First-principles data

vdW-DF2 gives ZnGa4P4S in R3m, no. 160 ((11-20) in-plane biaxial strain of +0.5%) a volume of 22.4 Å³/atom.

MACE-MPA-0+D3(BJ) (machine-learned potential) predicts that ZnSc2SnN4 (zinc scandium tin nitride) in I-4, no. 82 has a lowest optical phonon at the zone centre (negative if imaginary) of 129.5 cm⁻¹.

PET-OMAD-S (machine-learned potential) predicts that the Ti-Hf-Au compound TiHfAu in P-3m1, no. 164 has a formation energy of -0.22 eV/atom.

PET-OMat-S (machine-learned potential) gives TiHfCu2Ge4 in P4mm a shear modulus (Hill average) of 63.36 GPa, a Young's modulus (Hill average) of 159.9 GPa, an elastic constant C11 of 182.0 GPa, an elastic constant C12 of 84.09 GPa, an elastic constant C13 of 79.24 GPa and an elastic constant C33 of 162.4 GPa.